DFT results

Compound  Space group  System  Method  Result
Cu4Zn  I4/m  (1 1 0) face, t_film = 12.3 Å  revPBE  density of states N(E) averaged over approximately EF ± 0.2 eV 0.306 states/eV per atom
CoFe  Imma  (001) surface, 11.9 Å film  PBE  density of states N(E) averaged over approximately EF ± 0.2 eV 0.724 states/eV per atom; DOS spin polarization near EF -56.35 %; maximum local spin moment 2.836 μ_B